Calculated properties

* Rb3CrF7 (P4/mbm), (110) surface, ending in half a plane of Rb2F2 over Rb, from the bulk band edges: hybrid DFT (HSE06) electron affinity 4.53 eV
* tetragonal Sc2Mg2Ag (I4/mmm, No. 139), (001) face, Mg termination above Sc: DFT (r2SCAN) surface energy 0.84 J/m²